{"formula": "gas-phase dissociative ionization e⁻ + MgCl(NEtMe) → MgCl⁺ + NEtMe + 2 e⁻", "xc": "B2GP-PLYP-D3(BJ)//ωB97X-D3(BJ)", "remark": "not checked against measurements", "reaction threshold energy from thermochemistry at 0 K [eV]": 10.66}
{"formula": "gas-phase dissociative electron attachment e⁻ + La(NHMe)3 → La(NHMe)2⁻ + NHMe", "xc": "r2SCAN-D4//ωB97X-D3(BJ)", "remark": "not checked against measurements", "reaction threshold energy from thermochemistry at 0 K [eV]": 2.90}
{"formula": "the gas-phase dissociative ionization e⁻ + ZrCl3(NMe2) → ZrCl3 + NMe2⁺ (rearranged) + 2 e⁻", "xc": "r2SCAN-D4//ωB97X-D3(BJ)", "remark": "not checked against measurements", "reaction threshold energy from thermochemistry at 0 K [eV]": 9.68}
{"formula": "gas-phase dissociative electron attachment e⁻ + AsMe2(NEtMe) → AsMe(NEtMe)⁻ + CH3", "xc": "r2SCAN-D4//ωB97X-D3(BJ)", "remark": "not checked against measurements", "reaction threshold energy from thermochemistry at 0 K [eV]": 1.71}
{"formula": "gas-phase dissociative ionization e⁻ + TeH(NHtBu) → TeH + NHtBu⁺ (rearranged) + 2 e⁻", "xc": "PBE0-D3(BJ)//ωB97X-D3(BJ)", "remark": "not checked against measurements", "reaction threshold energy from thermochemistry at 0 K [eV]": 6.84}
{"formula": "gas-phase ion-pair formation e⁻ + Pd(OH)(dmap) → Pd(OH)⁻ + dmap⁺ (rearranged) + e⁻", "case": "dmap: 1-dimethylamino-2-propoxo", "xc": "PBE0-D3(BJ)//ωB97X-D3(BJ)", "remark": "not checked against measurements", "reaction threshold energy from thermochemistry at 0 K [eV]": 6.16}
{"formula": "gas-phase dissociative ionization e⁻ + SbMe2(OiPr) → SbMe2 + OiPr⁺ (rearranged) + 2 e⁻", "xc": "r2SCAN-D4//ωB97X-D3(BJ)", "remark": "not checked against measurements", "reaction threshold energy from thermochemistry at 0 K [eV]": 8.53}
{"formula": "gas-phase ion-pair formation e⁻ + SiF3(hmds) → SiF3⁻ + hmds⁺ (rearranged) + e⁻", "case": "hmds: bis(trimethylsilyl)amido", "xc": "PBE0-D3(BJ)//ωB97X-D3(BJ)", "remark": "not checked against measurements", "reaction threshold energy from thermochemistry at 0 K [eV]": 8.49}